| Crystal | Symmetry | System | Method | Remark | Result |
|---|---|---|---|---|---|
| HgCdSe2 | P3m1 | - | PET-MAD-S 1.6 (machine-learned potential) | - | lowest optical-branch frequency at the BZ center (negative for an imaginary mode) 30.20 cm^-1 |
| Mn2SeSO8 | Amm2 | without spin polarization | r2SCAN | - | energy referenced to the solution from a ferromagnetic initial guess 2623 meV per Mn atom |
| TiSiO4 | Cmmm | - | PBEsol | - | hole eff. mass (directional harmonic avg.) 1.838 m_e |
| BAlN2 | P-4m2 | - | LDA | doubtful | hole eff. mass (directional harmonic avg.) 0.753 m_e |
| CoNiSi2 | Pmm2 | strained +1.5% in shear between [001] and [010] | PBE | - | avg. NN distance rNN 2.353 Å; shortest Ni–neighbor distance in the first coordination shell 2.359 Å; maximum first-shell bond length around nickel 2.382 Å |
| NdTaO4 | P2/c | +1% biaxial strain parallel to (010) | PBEsol | doubtful | elastic strain energy 2.215 meV atom⁻¹ |
| TiMoSe2Te2 | Pm | - | LDA | - | electronic density of states near the Fermi level (within about 0.4 eV) 0.646 states/eV per atom |
| 2H-GaAs | - | +2% biaxial strain parallel to (10-10) | GFN1-xTB (tight binding) | - | lowest optical-branch frequency at the BZ center (negative for an imaginary mode) 49.68 cm^-1 |
| GaAlSb2 | P3m1 | - | PET-OMAD-S (machine-learned potential) | - | GH 26.31 GPa; VRH-averaged elastic modulus E 66.89 GPa; elastic constant C11 85.12 GPa; elastic constant C12 33.35 GPa; elastic constant C13 25.08 GPa; elastic constant C33 101.2 GPa |
| BaAl4 | I4/mmm | - | PBEsol | - | electronic density of states near the Fermi level (within about 0.2 eV) 0.272 states/eV per atom |
| TiTaNb2Ir8 | R3m | in the unit cell of TiTaNb2Co8 | PBEsol | - | electronic density of states near the Fermi level (within about 0.4 eV) 0.835 states/eV per atom |
| HfMoN2 | P-6m2 | - | revPBE+SOC | - | electronic density of states near the Fermi level (within about 0.2 eV) 0.278 states/eV per atom; average Fermi velocity 2.283 10⁵ m/s |